the fcc Cu(001) / hcp Ru(10-10) junction, listed from the bottom up, matched at 11:6 surface cells, strained by up to 1.8%, each crystal's close-packed rows turned from the last one's by 18° by LAK + Landauer transport (remark: the same calculation in r2SCAN missed its lab check; an idealized interface) → AR 0.890 fΩ m², average electron reflection coefficient, incident from the bottom Cu 46.7 %, mean electron reflection probability for incidence from the upper Ru 58.5 %, Landauer conductance divided by cross-sectional area 0.5908 ×10¹⁵ S/m²
amorphous TiO2 with 4.1 OH per nm², reaction Ru(tmm)(CO)3 → Ru(tmm)(CO)2* + CO (Ru(tmm)(CO)3 = tricarbonyl(trimethylenemethane)ruthenium) at a full inhibitor layer of butanethiol (bound by BuSH + OH* → C4H9S* + H2O; 2.7 per nm²), less one molecule per cell,, 1.46 nm² cell, gas at 10 Pa by transition-state theory on r2SCAN+rVV10 (remark: not checked against measurements; from a constrained structure, not a true saddle; one patch of a glass that a learned potential made; with estimated vibrations) → log10 of the prefactor of the reaction from the adsorbed state in s⁻¹ at 250 °C 12.7, lg(k/s⁻¹) for the reaction starting from the adsorbed state, 250 °C -3.7
alpha-quartz germanium oxide (P3$_{1}$21), Mo$_{\mathrm{Ge}}$ by DFT-HSE06 (remark: less sure for a partly filled d or f shell; the host's gap may be too narrow) → charge-state transition level (+2/+1) referenced to the VBM 2.70 eV, charge-state transition level (+2/+1) under the CBM 3.15 eV, charge-state transition level (+1/0) referenced to the VBM 3.97 eV, charge-state transition level (+1/0) under the CBM 1.89 eV
aqueous scission of the silicon–oxygen bond in Si(OSiH$_{3}$)$_{3}$-OH (a molecular model for SiO$_{2}$) by H$_{3}$PO$_{4}$ in the presence of H$_{3}$O⁺, with 3 extra water molecules treated explicitly, 1 mol L⁻¹ preassembled etchant, via an associative pathway by ωB97M-V/SMD//B3LYP-D4 (remark: this method missed its lab check) → Gibbs free energy of association of the separated reactants into the reactant complex at 25 °C 24.4 kJ/mol, Gibbs energy of activation for TS1 measured from the separated reactants (Si-O formation and H transfer, 25 °C) 59.4 kJ/mol, ΔG of the adduct intermediate with respect to the separate reactants at 25 °C 55.0 kJ/mol, G(product complex) − G(separated reactants) at 25 °C 10.6 kJ/mol
a-InGaZnO$_{4}$ model prepared by cooling at 3 K/ps, nearest metal to an H on metal at an O vacancy holding one H (charge +1) by r2SCAN ΔSCF (remark: not checked against measurements; a learned potential made the glass; without the cell's charged background, about 0.2 eV higher per unit of positive charge; most sites include a lasting rearrangement of the glass) → site-averaged Ga 2p CLS (9 Ga sites, site BE minus mean Ga BE in the defect-free film) 0.18 eV, ΔE$_{B}$(Ga 2p) relative to the Ga average in the defect-free film (minimum of 9 Ga sites) -0.07 eV, Ga 2p core-level binding energy shift relative to the Ga average in the defect-free film (maximum over 9 sites where the atom is Ga) 0.45 eV
GaP (gallium(III) phosphide), Al$_{\mathrm{Ga}}$, neutral defects at 1e20 cm⁻³ by r2SCAN + T-matrix and Boltzmann transport (remark: this method missed its lab check) → κ$_{lat}$ at 300 K with boundary scattering (L = 20 nm) 7.19 W/mK, κ$_{lat}$ at 300 K with boundary scattering (L = 100 nm) 18.2 W/mK, κ$_{lat}$ at 300 K with boundary scattering (L = 1000 nm) 44.6 W/mK
interstitial oxygen in amorphous indium zinc oxide (In:Zn = 2:1) by HISS (remark: a learned potential made the glass; not checked against measurements, and a related check on crystals missed) → site-to-site variation (standard deviation) of the 0/-2 defect level 0.18 eV, std. dev. among sites of the 0/-2 transition energy level w.r.t. the VBM 0.18 eV
indium gallium oxide (amorphous, 1 In per 1 Ga), O atom (bonded to 2 In and 2 Ga; 3.01 Å from the defect) at an O vacancy holding one H (charge -1; as H on metal; the missing O was bonded to 1 In and 2 Ga; nearest metals Ga at 1.9 Å, Ga at 2.0 Å, In at 2.2 Å, In at 3.1 Å and Ga at 3.2 Å) by DFT-r2SCAN (remark: such values missed their lab check; a learned potential made the glass; it may ionize in a larger cell; metals trap two of the electrons, and in HSE06 such forms are almost never as stable as charge +1) → oxygen-17 quadrupolar coupling C_Q 3.22 MHz, electric field gradient asymmetry parameter 0.09
amorphous Ga-Zn oxide (Ga:Zn = 2:1), Ga atom (neighbours O at 1.86, 1.90 and 1.99 Å; H at 1.57 Å; nearest metal Ga at 3.06 Å; 1.57 Å from the defect) at an O vacancy holding two H (charge 0; as two H on metals; the missing O was bonded to 3 Ga; nearest metals Ga at 1.6 Å, Ga at 2.2 Å, Ga at 3.1 Å, Zn at 3.2 Å and Ga at 3.3 Å) by r2SCAN ΔSCF (remark: not checked against measurements; a learned potential made the glass) → core-electron binding energy shift ΔCEBE of Ga 2p from the Ga mean in the defect-free film 0.06 eV
N dangling bond (backed by three Ga) near the interface of SiO$_{2}$ on the polar faces of Al$_{0.25}$Ga$_{0.75}$N, in the Al$_{0.25}$Ga$_{0.75}$N, 1.1 Å away from interface 2 with SiO$_{2}$, nitrogen face (000$\bar{1}$) by DFT-HSE06 (remark: one site in one model; shallow levels aren't counted) → stable charge state at the VBM of Al$_{0.25}$Ga$_{0.75}$N 0.00 e, q (E$_{F}$ at Al$_{0.25}$Ga$_{0.75}$N CBM) -1 e
gaseous ZnFI, name: fluoroiodozinc by CCSD(T)//ωB97X-D3(BJ) (remark: not checked against measurements) → adiabatic ionization energy 10.11 eV, EA_ad 1.09 eV
m-phase HfO$_{2}$ (P21/c) with a silicon content of 6.25% of all cations, Hf$_{30}$Si$_{2}$O$_{64}$ SQS supercell, one configuration, matched to the polar phase's (001) plane at 0% biaxial strain, own lowest-energy orientation by DFT-PBEsol (remark: not checked against measurements) → pseudocubic short-axis length 4.988 angstrom, median of the three pseudocubic lattice parameters 5.165 angstrom, longest edge of the pseudocubic cell 5.265 angstrom